Calculated properties

Q: What does PBEsol give for La₄Ni₅PtMn₂Si₈ (I-42m)?
A: The magnetization M is 0.2 μ_B/atom.

Q: What does r2SCAN give for the V_Si× defect in CaFeNiSi₂ (I-4m2) (calculated in a cell of 45 atoms)?
A: The D(E) averaged from about 0.4 eV below to about 0.4 eV above E_F is 0.605 states/eV per atom, the spin polarization near the Fermi level is -11.59 %, the net μ_spin per cell is 18.9 μ_B and the maximum local spin moment is 2.883 μ_B.